DFT results

Within rev-vdW-DF2, HCOOH* → CHOH* + O* on Ru(0001) at a DMPD precoverage of 1.3 nm⁻² (1.59 nm² cell, dmpd: 2,4-dimethylpentadienyl) is found to have an O–C distance in the transition state, breaking bond of 1.81 Å, a transition-state imaginary-mode wavenumber with immobile slab atoms, sign dropped of 286 cm-1, a net Bader charge of the adsorbate at the transition state of -0.71 e and a ΔZPE‡ (forward) of -0.03 eV.